Within r²SCAN+U, Mg2VO4 (I41/amd) is found to have a volume magnetization μ0M of 0.16 T.
L12 Ni3Pt (Pm-3m) was studied in r2SCAN, where its volume magnetization μ0M equals 0.70 T and its spin polarization at EF equals -76 %. When Ni3Pt (Pm-3m) is measured, the saturation moment per atom is 0.415 μB (Cu3Au type, 0 K, ordered state).
TiVO₄ (titanium vanadium oxide) (C2/m, no. 12) was studied in r²SCAN+U, where its volume magnetization μ0M equals 0.17 T.
Within r2SCAN, Ca₉In₃O₂ (calcium indium oxide) (C2/m, no. 12) is found to have a volume magnetization μ0M of 0.016 T and a spin polarization at EF of -2 %.
VO₂(B) was studied in r²SCAN+U, where its volume magnetization μ0M equals 0.34 T and its spin polarization at EF equals 100 %.
Within r2SCAN, Cu₂OF₂ (Ibam, no. 72) is found to have a volume magnetization μ0M of 0.42 T and a spin polarization at EF of -100 %.
Sr2CuF6 (Pba2) was studied in r2SCAN, where its volume magnetization μ0M equals 0.086 T.